NbCoPb (F-43m)
functional: PBE
electron effective mass: 1.49 mₑ

BN (Fmm2), nanosheet, layer count 1
functional: rev-vdW-DF2
electron effective mass: 0.96 mₑ

HfSi2O6 (C2)
functional: PBEsol
electron effective mass: 0.54 mₑ

ordered CdTe0.25S0.25Se0.5 (Cm)
functional: PBE
remark: doubtful: the gap is so narrow that the bands may be inverted
electron effective mass: 0.06 mₑ

Sn2SiGeS8 (C2)
functional: PBEsol
electron effective mass: 0.37 mₑ

Ba2SrZr3O9 (P-3m1)
functional: PBE
electron effective mass: 0.50 mₑ

K2BiAsSnS6 (P3)
functional: r2SCAN
remark: doubtful
electron effective mass: 0.94 mₑ

Sb4Se3SI4 (Pm)
functional: LDA
electron effective mass: 0.30 mₑ

CaCdI4 (P2/m), nanosheet, 2-layer-thick film
functional: PBE+D3
electron effective mass: 0.43 mₑ

ordered Sn0.5Si0.5O2 (P21)
functional: PBE
electron effective mass: 0.56 mₑ

InGaSe2 (P63mc), sheet, 1 layer
functional: PBE+D3(BJ)
electron effective mass: 0.16 mₑ

WMoO6 (Pmn21)
functional: rev-vdW-DF2
electron effective mass: 0.77 mₑ

ordered Ga0.5Al0.5P0.5Sb0.5 (R3m)
functional: rSCAN
electron effective mass: 0.31 mₑ

Sb2Se3 (Pnma), nanosheet, 2-layer-thick film
functional: LDA
remark: doubtful
electron effective mass: 0.19 mₑ

ordered W0.5Mo0.5SSe (Cm), nanosheet, 2-layer-thick film
functional: r2SCAN
remark: doubtful
electron effective mass: 0.79 mₑ

CsSnI2Br perovskite (P4/mmm)
functional: revPBE
electron effective mass: 0.09 mₑ

NaLiCu2TiSe4 (P-42m)
functional: PBEsol
electron effective mass: 1.24 mₑ

WMoS2Te2 (Cm), sheet, 3 layers
functional: LDA
electron effective mass: 0.45 mₑ

TiGe2O6 (C2)
functional: PBEsol
remark: doubtful
electron effective mass: 1.20 mₑ

ordered InAl0.5Ga0.5S3 (R3)
functional: PBE+D2
electron effective mass: 0.11 mₑ

CrOCl (Pmmn), nanosheet, 2-layer-thick film
functional: r2SCAN+rVV10
electron effective mass: 1.21 mₑ

ordered Hf0.5Zr2.5N4 (I-4)
functional: PBEsol
electron effective mass: 0.58 mₑ

CdI2-type HfS2, nanosheet, 3-layer-thick film
functional: rev-vdW-DF2
electron effective mass: 0.43 mₑ

2H-MoTe2 (P63/mmc)
functional: rev-vdW-DF2
electron effective mass: 0.49 mₑ

SnSiS2Se2 (Pm)
functional: r2SCAN+D3(BJ)
electron effective mass: 0.26 mₑ

ordered Na0.75Li0.25S (P-6m2)
functional: PBEsol
electron effective mass: 0.41 mₑ

Rb2KAuO (P4/mmm)
functional: PBE
remark: doubtful: the gap is so narrow that the bands may be inverted
electron effective mass: 0.32 mₑ

LiBaH3 (Pm-3m)
functional: PBEsol
electron effective mass: 0.37 mₑ

In6Al5GaP10As2 (P1)
functional: WC
electron effective mass: 0.10 mₑ

ZnSc2O4 spinel
functional: PBEsol
electron effective mass: 0.41 mₑ

Zn4Cd4S4Se3Te (Pm)
functional: PBEsol
electron effective mass: 0.09 mₑ

TlF-I (P4/nmm)
functional: PBE
electron effective mass: 0.35 mₑ